When a W substitutional on Hf in ordered Hf0.5Zr0.5N (No. 59) (sublattice concentration 1/8) is calculated with PET-OMAD-S (machine-learned potential), the substitution energy E_sub is 3.08 eV.

We ran PET-OMAD-S (machine-learned potential) on the Au-In-Sn compound Au2InSn (No. 59) and found that its bulk modulus B_0 is 84 GPa.